Simulation summary

Crystal; Space group; System; Method; Result
Sn2STe; P4/mmm; -; DFT-PBE; "calculated density 5.624 g/cm^3; average distance from each atom to its closest neighbor 3.083 Å; cell parameter a 4.360 Å; lattice parameter c 6.169 Å; ⟨dNN⟩ (Sn site, 6-fold coordination) 3.083 Å"
LaBiTi2O6; R32, #155; -; MACE-MPA-0 (machine-learned potential); cell volume per atom 12.6 Å3/atom
HfSnS3Se; P3m1, #156; uniaxial [1-100] strain of +2.4%, laterally clamped; r2SCAN+rVV10; calculated band gap 0.81 eV
Na3LiFe4O8; C2/m, #12; -; PBE+U; enthalpy of formation -1.83 eV/atom